Simulation summary

HISS gives CaPdAu4 (F-43m) a bulk modulus of 109 GPa.
MACE-MPA-0 (machine-learned potential) gives Ga2AlN2Sb (P3m1) (remark: doubtful: the cell is unstable against strain in DFT) a bulk modulus of 57 GPa.